DFT results

- Nb6InS8 in P3, neutral In-on-S antisite (site 4 of 4), 30-atom cell, from the pure elements: PET-OMAD-S (machine-learned potential) formation energy 3.1 eV
- monoclinic ScVP2O8 in #12, neutral vanadium self-interstitial, pure-element reservoirs, 36-atom supercell: DFT-r2SCAN formation energy 0.1 eV